Calculated properties

bixbyite yttrium oxide, Bi replacing Y, charge -1, spin 1/2, on the Y site with 6 O at a mean 2.28 Å, about C3 symmetry, nucleus: Y with 6 O at 2.24 to 2.34 Å, 3.74 Å from the atom with the most spin, mean of 3 alike by r2SCAN on HSE06 geometries (remark: this charge is never the stable one; the isotropic part lacks core polarization) -> ⁸⁹Y isotropic hyperfine coupling constant 0.71 MHz, A_dip(⁸⁹Y) (A∥ = A_iso + 2A_dip) -0.67 MHz